orthorhombic Sc7Cu2Te2 (No. 44)
functional: HSE06
computed band gap: 0.00 eV